In4SeS4 in Cm, start: r²SCAN
functional: G₀W₀@r2SCAN
least direct gap by G0W0 from r2SCAN: 1.92 eV
excess of the least direct gap over the band gap by G0W0 from r2SCAN: 0.48 eV

tetragonal GaMnN2 in I-42d, No. 122
functional: r2SCAN
remark: the magnetic order is undecided
largest atomic moment: 3.09 μB
magnetisation: 0.00 T

Th3As5S in Pmmn
functional: r2SCAN
volume: 24.0 Å³/atom

TiAg2Al5 in P4/mmm
functional: r2SCAN
volume: 15.9 Å³/atom

Hf2B2O7 in Pnma
functional: r2SCAN
remark: without LO-TO splitting
top optical phonon: 1122 cm-1

triclinic VAlSi7O18 in P1, No. 1
functional: r2SCAN+rVV10
bulk modulus: 37 GPa

orthorhombic VTaAl2N4 in Pmmn, No. 59
functional: r2SCAN
bulk modulus: 312 GPa

CsLa2Y2Te5 in R-3m, (0001) surface
functional: r2SCAN+rVV10
work function: 1.75 eV

Ca3Ga in Pnma, compare: mixture
functional: BEEF-vdW
formation energy in BEEF-vdW: -0.256 eV per atom
spread of the formation energy over BEEF-vdW's ensemble: 0.069 eV per atom
spread of the energy above the mixture of its competing phases: 15 meV per atom
share of the ensemble in which it lies below the mixture of its competing phases: 9 %

alpha-V2Zn2O7 in C2/c, No. 15
functional: r2SCAN
shear modulus: 32 GPa
Young's modulus: 82 GPa

triclinic Lu7TlGe4O20 in P1, No. 1
functional: an optimally tuned hybrid (PBE-based, with a spin-orbit correction)
computed excess of the least direct gap over the band gap, by the optimally tuned hybrid: 0.05 eV

Hf2TiWC4 in P2/m
functional: r2SCAN
bulk modulus: 285 GPa